DFT results

We ran DFT (PBE) on bismuth at the nickel position in Ni2SiO4 spinel (1/8 substitution) and found that its total spin moment per cell is 13 μ_B and its maximum spin magnetic moment on a single atom is 1.603 μ_B. Measurements on ZnTe (F-43m) find a surface energy of 0.56 J/m² ((110) face, fracture energy, fracture experiments). We ran MACE-MPA-0 (machine-learned potential) on the (10-10) ZnTe surface (space group P63mc, #186) (film 3.7 angstroms in thickness) and found that its surface energy per unit area is 0.17 J/m2. When a slab cut parallel to the (001) plane of PbSe (~9 Å thick, outermost Pb replaced by Mg) is calculated with WC, the IP is 5.02 eV. We ran HSE06 hybrid DFT on a nanosheet of Sn2MgGeO4 and found that its computed E_gap is 3.35 eV. When the (11-20) TiZrN2 surface (space group R-3m, #166) (film 6.2 angstroms in thickness) is calculated with DFT (PBE), the WF is 2.91 eV. We ran DFT (PBE) on the (10-10) Sn2CdAu surface (space group P-3m1, #164) (film 7.8 angstroms in thickness) and found that its WF is 4.12 eV. When Ta3C2N (space group R32, #155) is calculated with DFT (PBEsol), the ΔH_f is -0.64 eV atom⁻¹. When GaCo2FeTi2 (space group Cmcm, #63) is calculated with DFT (PBEsol), the electronic DOS in a window of about ±0.4 eV centered on the Fermi energy is 1.128 states/eV per atom, the electron spin polarization in an energy window around E_F is -20.41 % and the maximum spin magnetic moment on a single atom is 1.898 μ_B. When the (010) TaYO4 surface (space group P21/c, #14) (film 4.9 angstroms in thickness) is calculated with DFT (PBEsol), the surface energy per unit area is 0.80 J/m2. We ran DFT (PBEsol) on a nanosheet of MoWSe2Te2 (space group Pm, #6) (layer number N = 1) and found that its IP is 4.96 eV. We ran HSE06+D3(BJ) on normal spinel ZnLi2Cl4 and found that its computed E_gap is 5.90 eV. When a slab cut parallel to the (111) plane of Cu (roughly 10 angstroms thick) is calculated with revPBE, the WF is 4.68 eV. When GaBAl4N6 (space group Cm) is calculated with r2SCAN meta-GGA, the computed E_gap is 4.28 eV. We ran DFT-LDA on a nanosheet of GaInSe2 (space group Pm, #6) (layer number N = 1) and found that its IP is 5.92 eV. When bulk Si (Fd-3m) is measured, the smallest direct gap is 3.4 eV (300 K). We ran DFT (PBEsol) on the (110) Si surface (5.8 Å thick hydrogen-passivated film) and found that its computed minimum vertical band gap is 1.382 eV. We ran DFT (PBEsol) on the (111) C surface (space group Fd-3m, #227) (6.2 Å thick hydrogen-passivated film) and found that its IP is 3.82 eV. When RhRu2 (space group Cmcm, #63) is calculated with optB88-vdW (remark: doubtful: it includes the strain energy of another functional's geometry), the ΔH_f is 0.02 eV atom⁻¹. We ran DFT (PBEsol) on TiW6 (space group C2/m) and found that its electronic DOS in a window of about ±0.2 eV centered on the Fermi energy is 0.483 states/eV per atom. When GaScO3 (space group R32, #155) is calculated with TPSS (remark: doubtful), the hole effective mass (harmonic mean over directions) is 1.433 m_e. When CoFe2Al2 (space group C2/m, #12) is calculated with DFT (PBEsol) (remark: doubtful: it includes the strain energy of another functional's geometry), the E_mix (ref. Fe4Co and Al4Co, both I4/m) is -133.5 meV per atom. When Ru2BiTiO6 (space group R3, #146) is calculated with DFT (PBE), the ρ_calc is 7.689 g/cm3, the mean NN distance is 2.027 Å, the unit-cell parameter a is 5.218 Å, the cell parameter along the c axis is 15.25 Å, the average bond length from Bi to its 6 closest atoms is 2.413 Å and the average bond length from Ti to its 6 closest atoms is 2.012 Å. We ran MACE-MPA-0 (machine-learned potential) on NbRuO4 (space group Cmmm, #65) (remark: without LO-TO splitting) and found that its highest-frequency Γ mode without LO–TO splitting is 609 cm^-1. We ran DFT-LDA on PdCs2F6 (space group Fm-3m, #225) and found that its electron effective mass is 3.02 m_e. When Ga substituting for Si in tetragonal WSi2 (space group I4/mmm) (1 in 18) is calculated with MACE-MPA-0 (machine-learned potential), the ΔE_sub is 0.90 eV.